DFT results

Q: What does PBEsol ΔSCF on r2SCAN+rVV10 geometries give for a surface O atom (bonded to H and Zr; accepting an H bond from O; 0.3 Å above the adsorbate-free surface's top heavy atom) beside intact adsorbed Ti(NMe2)4 on hydroxylated monoclinic ZrO2 (-111) facet with 4.5 μ-OH groups per nm² (coverage 0.75 per nm²) (remark: its lab check passed, but had no case like this; a bond of the surface opens)?
A: The O 1s core-level binding energy (CLBE, from the surface's pre-adsorption vacuum level, aligned to one measured peak) is 535.46 eV and the XPS chemical shift of O 1s from the substrate component is 0.63 eV.

Task: estimate the r2SCAN ΔSCF on r2SCAN+rVV10 geometries result for a surface O atom (bonded to 3 Hf, and to Zr of the adsorbate; 1.4 Å below the adsorbate-free surface's top heavy atom) beside the adsorbed product of the step O-H* + Zr(NMe2)4 → O-Zr(NMe2)3* + HNMe2 on hydroxylated monoclinic HfO2(-111), with 2.3 terminal OH, 2.3 bridging OH and 2.3 H2O per nm² (coverage 0.76 per nm²) (remark: its lab check passed, but had no case like this; the product may have lower forms).
Answer: O 1s core-level binding energy (CLBE, from the surface's pre-adsorption vacuum level, aligned to one measured peak) 534.72 eV, XPS chemical shift of O 1s from the substrate component -0.02 eV, initial-state contribution to the O 1s core-level shift relative to the substrate peak 0.16 eV and relaxation contribution to the O 1s chemical shift with respect to the substrate peak -0.18 eV

Q: What does r2SCAN ΔSCF on r2SCAN+rVV10 geometries give for an O atom (in C5H10O2; bonded to H and C; donating an H bond to O) of reacted tBuCOOH (turned into C6H13O2 (with CH3 from the slab, on Si)) on amorphous SiO2 bearing 2.1 trimethylsiloxy (OSiMe3) groups and 2.1 OH per nm² (coverage 0.69 per nm²) (remark: its lab check passed, but had no case like this; one small patch, and a learned potential made the glass; the surface is metastable, as it has a lower form; other products may be lower)?
A: The O 1s core-level binding energy (CLBE, from the surface's pre-adsorption vacuum level, aligned to one measured peak) is 537.10 eV, the XPS chemical shift of O 1s from the substrate component is -0.48 eV, the initial-state contribution to the O 1s core-level shift relative to the substrate peak is -0.76 eV and the relaxation contribution to the O 1s chemical shift with respect to the substrate peak is 0.28 eV.

Q: What does r2SCAN ΔSCF on r2SCAN+rVV10 geometries give for a surface O atom (bonded to Zn, and to Sn of the adsorbate; 0.6 Å above the adsorbate-free surface's top heavy atom) beside the adsorbed product of the step O-SnCl3* + H2O → O-SnCl2(OH)* + HCl (earlier: SnCl4 binds at O-H and loses Cl as HCl) on hydroxylated w-ZnO(0001) with a bridging OH coverage of 5.6 nm⁻² (coverage 0.92 per nm²) (remark: its lab check passed, but had no case like this; the slab has an unscreened polarization field; the slab's own field lowers the top's lines by roughly 0.2 eV against the substrate's; the product may have lower forms)?
A: The O 1s core-level binding energy (CLBE, from the surface's pre-adsorption vacuum level, aligned to one measured peak) is 532.51 eV, the XPS chemical shift of O 1s from the substrate component is -0.77 eV and the initial-state contribution to the O 1s core-level shift relative to the substrate peak is -0.85 eV.